Computed values

We ran r2SCAN+rVV10 on 2H-WS2 (300 K) and found that its third-order anharmonic force in classically sampled thermal configurations as a percent of the harmonic force is 11, its percent 4-phonon contribution to τ⁻¹ of heat-carrying phonons is 5 and its percent of lattice heat conduction due to interband phonon tunneling is 0.00.
When monoclinic NaGeSbO5 in C2/c (300 K) is calculated with r2SCAN meta-GGA, the third-order anharmonic force in classically sampled thermal configurations as a percent of the harmonic force is 15, the percent 4-phonon contribution to τ⁻¹ of heat-carrying phonons is 21 and the percent of lattice heat conduction due to interband phonon tunneling is 12.
We ran r2SCAN meta-GGA on orthorhombic strontium yttrium oxide SrY2O4 in Cmcm (300 K) and found that its third-order anharmonic force in classically sampled thermal configurations as a percent of the harmonic force is 15, its percent 4-phonon contribution to τ⁻¹ of heat-carrying phonons is 10 and its percent of lattice heat conduction due to interband phonon tunneling is 4.
When Mn2GeSe4 olivine (300 K) is calculated with r2SCAN meta-GGA, the third-order anharmonic force in classically sampled thermal configurations as a percent of the harmonic force is 20, the percent 4-phonon contribution to τ⁻¹ of heat-carrying phonons is 8 and the percent of lattice heat conduction due to interband phonon tunneling is 16.
When monoclinic Na3BN2 in P21/c (300 K) is calculated with r2SCAN meta-GGA, the third-order anharmonic force in classically sampled thermal configurations as a percent of the harmonic force is 20, the percent 4-phonon contribution to τ⁻¹ of heat-carrying phonons is 15 and the percent of lattice heat conduction due to interband phonon tunneling is 22.
When monoclinic HfTeSe in C2/m (600 K) is calculated with r2SCAN+rVV10, the third-order anharmonic force in classically sampled thermal configurations as a percent of the harmonic force is 24, the percent 4-phonon contribution to τ⁻¹ of heat-carrying phonons is 10 and the percent of lattice heat conduction due to interband phonon tunneling is 3.
We ran r2SCAN+rVV10 on tetragonal Ag2ZnSiTe4 in I-4 (300 K) and found that its third-order anharmonic force in classically sampled thermal configurations as a percent of the harmonic force is 23, its percent 4-phonon contribution to τ⁻¹ of heat-carrying phonons is 26 and its percent of lattice heat conduction due to interband phonon tunneling is 9.
When monoclinic strontium scandium aluminum oxide Sr6Sc2Al4O15 in C2 (300 K) is calculated with r2SCAN meta-GGA, the third-order anharmonic force in classically sampled thermal configurations as a percent of the harmonic force is 14, the percent 4-phonon contribution to τ⁻¹ of heat-carrying phonons is 13 and the percent of lattice heat conduction due to interband phonon tunneling is 32.
When Al2AsP in P-4m2 (at 300 K) is calculated with r2SCAN meta-GGA, the third-order anharmonic force in classically sampled thermal configurations as a percent of the harmonic force is 16, the percent 4-phonon contribution to τ⁻¹ of heat-carrying phonons is 7 and the percent of lattice heat conduction due to interband phonon tunneling is 0.00.
We ran r2SCAN meta-GGA on orthorhombic hafnium aluminum nitride Hf3AlN in Cmcm (600 K) and found that its third-order anharmonic force in classically sampled thermal configurations as a percent of the harmonic force is 18, its percent 4-phonon contribution to τ⁻¹ of heat-carrying phonons is 17 and its percent of lattice heat conduction due to interband phonon tunneling is 1.
We ran r2SCAN meta-GGA on Hf7TiO16 in P1 (at 300 K) and found that its third-order anharmonic force in classically sampled thermal configurations as a percent of the harmonic force is 12, its percent 4-phonon contribution to τ⁻¹ of heat-carrying phonons is 8 and its percent of lattice heat conduction due to interband phonon tunneling is 14.
When orthorhombic barium copper oxide Ba2CuO3 in Immm (600 K) is calculated with r2SCAN meta-GGA, the third-order anharmonic force in classically sampled thermal configurations as a percent of the harmonic force is 26, the percent 4-phonon contribution to τ⁻¹ of heat-carrying phonons is 10 and the percent of lattice heat conduction due to interband phonon tunneling is 9.